Computed values

Q: What does DD-PBE0 on HSE06 geometries give for the complex formed by a N dopant on an O site and a F dopant on an O site (N_O–F_O) in ZnO (charge +1, spin 1/2, about Cs symmetry, nucleus: Zn with 3 O at 1.95 to 1.97 Å and 1 N at 2.03 Å, 2.03 Å from the atom with the most spin, mean of 2 alike) (remark: the isotropic part lacks core polarization)?
A: The isotropic hyperfine coupling constant of ⁶⁷Zn is -1.33 MHz and the Zn-67 anisotropic HFCC A_dip (A∥ = A_iso + 2A_dip) is 8.25 MHz.

Q: What does DD-PBE0 on HSE06 geometries give for Al on Ga's site next to a vacancy of Ga in InGaZnO4 in P2/m (Ga and Zn ordered in rows, charge -2, spin 1/2, about Cs symmetry, nucleus: Zn with 5 O at 1.99 to 2.08 Å, 2.08 Å from the atom with the most spin, mean of 2 alike) (remark: the isotropic part lacks core polarization)?
A: The isotropic hyperfine coupling constant of ⁶⁷Zn is -9.59 MHz and the Zn-67 anisotropic HFCC A_dip (A∥ = A_iso + 2A_dip) is -0.46 MHz.

Task: estimate the r2SCAN on HSE06 geometries result for the complex formed by a substitutional Zn impurity and a substitutional C impurity (Zn_Si–C_Si) in Si (charge 0, spin 1, about C3v symmetry, nucleus: Zn with 1 C at 2.08 Å and 3 Si at 2.55 to 2.56 Å, part of the defect, 2.55 Å from the atom with the most spin) (remark: the isotropic part lacks core polarization).
Answer: isotropic hyperfine coupling constant of ⁶⁷Zn -16.5 MHz and Zn-67 anisotropic HFCC A_dip (A∥ = A_iso + 2A_dip) -3.50 MHz

Task: estimate the PBEsol on HSE06 geometries result for Zn on Si's site in alpha-quartz SiO2 in P3221 (charge -1, spin 1/2, about C2 symmetry, nucleus: Zn with 4 O at 1.84 to 1.86 Å, part of the defect, 1.84 Å from the atom with the most spin) (remark: the isotropic part lacks core polarization).
Answer: isotropic hyperfine coupling constant of ⁶⁷Zn -29.0 MHz and Zn-67 anisotropic HFCC A_dip (A∥ = A_iso + 2A_dip) -16.8 MHz

Task: estimate the r2SCAN on HSE06 geometries result for Zn on Si's site in β-Si3N4 in P63/m (charge 0, spin 1, about Cs symmetry, nucleus: Zn with 4 N at 1.89 to 1.99 Å, part of the defect, 1.95 Å from the atom with the most spin) (remark: the isotropic part lacks core polarization).
Answer: isotropic hyperfine coupling constant of ⁶⁷Zn -17.5 MHz and Zn-67 anisotropic HFCC A_dip (A∥ = A_iso + 2A_dip) -0.86 MHz